Computed values

* O vacancy with added OH near the interface of SiO2 on Si0.75Ge0.25(001) strained to Si, 0.3 Å into the Si0.75Ge0.25 from interface 1: r2SCAN (remark: one site in one model; a lower structure may be missing; not checked against measurements) ΔEb (positive if bound) relative to a free OH radical for EF = E_VBM(Si0.75Ge0.25) 4.48 eV, E_bind (gas-phase OH radical reference, >0 = bound), EF at midgap of Si0.75Ge0.25 4.20 eV, binding energy relative to the gas-phase OH radical (positive when bound), Fermi energy at the CBM of Si0.75Ge0.25 3.91 eV
* a Si dangling bond (backed by three O) with added OH near the interface of SiO2 on Si0.5Ge0.5(001) strained to Si, 3.2 Å into the amorphous SiO2 from interface 2: r2SCAN (remark: one site in one model; the site was built around H, so may be tight; a lower structure may be missing; not checked against measurements) BE relative to a free OH radical (positive = bound), charge state 0 initial and final 5.90 eV, ΔEb (positive if bound) relative to a free OH radical for EF = E_VBM(Si0.5Ge0.5) 5.90 eV, E_bind (gas-phase OH radical reference, >0 = bound), EF at midgap of Si0.5Ge0.5 5.90 eV, binding energy relative to the gas-phase OH radical (positive when bound), Fermi energy at the CBM of Si0.5Ge0.5 5.90 eV
* a Ga dangling bond (backed by three N) with added OH near the interface of SiO2 on the polar faces of GaN, 0.7 Å into the GaN from interface 1, the Ga face, (0001), of GaN against SiO2: r2SCAN (remark: one site in one model; the site was built around H, so may be tight; a lower structure may be missing; its depth differs with its charge; not checked against measurements) BE relative to a free OH radical (positive = bound), charge state +1 initial and final 1.58 eV
* near-interface Ga dangling bond (N3 backbonds) + OH, Si3N4 on polar GaN, 0.6 Å into the GaN from interface 1, the Ga face, (0001), of GaN against Si3N4: r2SCAN (remark: one site in one model; the site was built around H, so may be tight; a lower structure may be missing; its depth differs with its charge; not checked against measurements) BE relative to a free OH radical (positive = bound), charge state 0 initial and final 4.47 eV, ΔEb (positive if bound) relative to a free OH radical for EF = E_VBM(GaN) 2.59 eV, E_bind (gas-phase OH radical reference, >0 = bound), EF at midgap of GaN 3.77 eV, binding energy relative to the gas-phase OH radical (positive when bound), Fermi energy at the CBM of GaN 4.47 eV
* O vacancy with added OH near the interface of nitrided SiO2 on the polar faces of 4H-SiC, 0.9 Å into the amorphous SiO2 from interface 1, the Si face, (0001), of 4H-SiC against nitrided SiO2: r2SCAN (remark: one site in one model; a lower structure may be missing; not checked against measurements) BE relative to a free OH radical (positive = bound), charge state +1 initial and final 6.39 eV, BE relative to a free OH radical (positive = bound), charge state 0 initial and final 3.38 eV, binding energy (positive if bound) relative to a free OH radical (Fermi level at the VBM of 4H-SiC) 6.12 eV, binding energy (positive if bound) relative to a free OH radical (Fermi level at mid-gap of 4H-SiC) 4.82 eV, binding energy (positive if bound) relative to a free OH radical (Fermi level at the CBM of 4H-SiC) 3.52 eV
* structural model 3 of the Si(001)/SiO2 interface, Si dangling bond (backed by three Si, a centre of the Pb family) with added OH near the interface, 0.9 Å into the Si from interface 1: HSE06 (remark: one site in one model; the site was built around H, so may be tight; a lower structure may be missing; the passivant also bonds to other atoms; its rebonding leaves an atom further out short of a bond; its depth differs with its charge; not checked against measurements) BE relative to a free OH radical (positive = bound), charge state +1 initial and final 3.76 eV